DFT results

low-density amorphous structure of InGaZnO4 at 4.75 grams per cubic centimetre, O atom (bonded to 3 In and 1 Zn at 2.05 to 2.61 Å), defect-free, quenched sample 8 | HSE06 on r²SCAN geometries (remark: such values missed their lab check; a learned potential made the glass) | ¹⁷O quadrupole coupling C_Q (eQV_zz/h) -3.02 MHz
a-In–Ga–Zn–O with cation ratio In:Ga:Zn = 1:3:2, O atom (bonded to 1 In and 2 Ga; 2.60 Å from the defect) at interstitial H (charge -1; as H on metal; nearest metals In at 1.7 Å, Zn at 1.9 Å, Ga at 2.3 Å, Ga at 2.9 Å and In at 3.3 Å) | DFT-r2SCAN (remark: such values missed their lab check; a learned potential made the glass; usually not the lowest form at this charge) | ¹⁷O quadrupole coupling C_Q (eQV_zz/h) 5.60 MHz | electric-field-gradient (EFG) asymmetry η 0.34